Q: What does WC give for the (100) ordered Ta0.125Nb0.875 surface (space group I4/mmm) (11.6 Å thick film)?
A: The work function is 4.29 eV.

Q: What does HISS give for a (11-20) film of TiSe (about 8 Å thick) (remark: doubtful: this k-mesh is coarse for a metal)?
A: The work function is 3.61 eV.

Q: What does SG4 give for a thin (100)-oriented layer of AuCu2Zn (≈8-Å-thick layer)?
A: The work function is 4.48 eV.

Task: estimate the SOGGA result for the (110) MnFe2CoNi2 surface (space group P4/mmm) (5.2 Å thick film).
Answer: work function 4.68 eV

Task: estimate the HSE06 result for the (100) Ni6GeTe2 surface (space group I4mm) (3.7 Å thick film).
Answer: work function 4.67 eV

Q: What does GGA-PBEsol give for the (110) TiNb surface (space group P4/nmm) (9.2 Å thick film)?
A: The work function is 4.60 eV.

Task: estimate the BEEF-vdW result for the (110) Zr5TaZn4 surface (space group P4/mmm) (4.7 Å thick film).
Answer: work function 3.86 eV

Q: What does LDA give for the (110) TiNbWAl surface (space group F-43m) (9.0 Å thick film)?
A: The work function is 4.33 eV.